Computed values

monoclinic HfO$_2$, tungsten-on-hafnium substitution, spin-3/2 center with charge -1 and roughly C1 symmetry by DD-PBE0 on HSE06 geometries → net spin on all the Hf atoms 0.12 electrons, net spin on all the O atoms 0.64 electrons, net spin on all the W atoms 2.24 electrons